Calculated properties

| crystal | symmetry | case | experimental value | theory | remark | result |
|---|---|---|---|---|---|---|
| ScSbSe<sub>2</sub>Te | R3m, No. 160 | - | - | LDA | without LO-TO splitting | maximum zone-center phonon frequency (no LO-TO splitting) 262 cm^-1 |
| Pb<sub>4</sub>SiGe<sub>3</sub> | Pm, No. 6 | - | - | PBE | - | formation energy per atom 0.32 eV per atom |
| TaNbC<sub>2</sub> | P4/mmm, No. 123 | - | - | RPBE | without LO-TO splitting | maximum zone-center phonon frequency (no LO-TO splitting) 589 cm^-1 |
| SnPbS2 | P4/mmm | +4.5% shear strain between [110] and [001] | - | PBEsol | without LO-TO splitting | maximum zone-center phonon frequency (no LO-TO splitting) 148 cm^-1 |
| RbGdHgSe<sub>3</sub> | Cmcm, No. 63 | - | - | PBE+U | - | unit-cell parameter a 4.320 angstrom; lattice parameter b 15.69 angstrom; length of lattice vector c 11.24 angstrom |
| CsSnI<sub>2</sub>Br | P4/mmm, No. 123 | under biaxial strain of +1.6% in the (001) plane | unstrained CsSnI2Br (phase not stated): optical gap 1.37 eV (Tauc plot) | LDA | - | theoretical bandgap 0.00 eV |
| ReTa2NbS8 | P3m1 | - | - | optB88-vdW | - | theoretical bandgap 0.00 eV |
| ZnSe | P6<sub>3</sub>mc, No. 186 | at the lattice parameters of ZnS | unstrained ZnSe (F-43m): band gap 2.58 eV (298 K) | HSE06@PBE | - | theoretical direct gap E<sub>g</sub>,dir 2.903 eV |